Calculated properties

1. orthorhombic PtCo$_{2}$PdNi$_{4}$ (Pmmm): MACE-MPA-0 (machine-learned potential) softest optical mode frequency at q = 0 (negative if unstable) 103.0 cm⁻¹
2. BeZn3S3Se (Cm): PET-OMAD-S+D3(BJ) (machine-learned potential) G$_{H}$ 36.35 GPa, Hill Young's modulus E$_{H}$ 94.79 GPa, ν (Hill average) 0.304, polycrystalline longitudinal sound velocity 5.438 km s⁻¹, shear sound speed (polycrystalline) 2.886 km s⁻¹, Debye characteristic temperature from elastic data 365.8 K